Simulation summary

Within r²SCAN, HfRu3C (space group Pm-3m) ((110) plane strained biaxially by +0.8%) is found to have a DOS within ~0.2 eV of E_F of 0.275 states/eV per atom, a strain energy E_s of 2.929 meV atom⁻¹ and a mean in-plane stress σ_∥ (positive = tensile) of 4.412 GPa. TiVIr6 (space group P-6m2) was studied in WC, where its DOS within ~0.2 eV of E_F equals 0.614 states/eV per atom. Within HSE, Ta2Ir (space group I4/mmm) (+1% axial strain in the [001] direction) is found to have a DOS within ~0.2 eV of E_F of 0.759 states/eV per atom and a mean carrier speed at the Fermi energy of 4.715 10⁵ m/s. Within GGA-PBEsol, CrRh2Te4 (space group C2/m) (-3% biaxial (100) strain at constant perpendicular cell length) is found to have a DOS within ~0.2 eV of E_F of 0.650 states/eV per atom, a near-E_F spin polarization of 5.51 %, a maximum spin magnetic moment on a single atom of 2.191 Bohr magnetons, a strain energy E_s of 20.76 meV atom⁻¹ and a mean in-plane stress σ_∥ (positive = tensile) of -5.375 GPa. Within HSE, NbVInC (space group P-3m1) is found to have a DOS within ~0.2 eV of E_F of 0.433 states/eV per atom, a Hill shear modulus of 110.0 GPa, an E_Hill of 269.7 GPa, a C11 of 311.5 GPa, a C12 of 87.24 GPa and a C13 of 97.11 GPa. AlGa2N2P (space group P3m1) was studied in DFT-LDA, where its DOS within ~0.2 eV of E_F equals 0.059 states/eV per atom. Within HSE03, Ca4PdCuZn2 (space group P-6m2) is found to have a DOS within ~0.2 eV of E_F of 0.585 states/eV per atom. Within WC, CrB-type ScSi (space group Cmcm) is found to have a DOS within ~0.2 eV of E_F of 0.520 states/eV per atom and a mean carrier speed at the Fermi energy of 4.296 10⁵ m/s. Ba2CuO3 (space group Immm) (+2.4% uniaxial strain along [010], other dimensions held) was studied in r²SCAN, where its DOS within ~0.2 eV of E_F equals 0.118 states/eV per atom, its strain energy E_s equals 3.948 meV atom⁻¹ and its σ_uniaxial (tensile > 0) equals 3.389 GPa. Within rev-vdW-DF2, 1T-titanium diselenide (+1.5% axial strain in the [11-20] direction) is found to have a DOS within ~0.2 eV of E_F of 0.333 states/eV per atom, a mean carrier speed at the Fermi energy of 3.624 10⁵ m/s, a strain energy E_s of 1.340 meV atom⁻¹ and a σ_uniaxial (tensile > 0) of 1.504 GPa. ordered Hf0.5Zr0.5I2Cl (space group C2) ((001) plane strained biaxially by +2%) was studied in OFR2 (remark: doubtful), where its DOS within ~0.2 eV of E_F equals 0.402 states/eV per atom. Within GGA-PBEsol, V2Au (space group C2/m) ((100) plane strained biaxially by -0.5%) is found to have a DOS within ~0.2 eV of E_F of 0.985 states/eV per atom, a strain energy E_s of 0.580 meV atom⁻¹ and a mean in-plane stress σ_∥ (positive = tensile) of -1.211 GPa.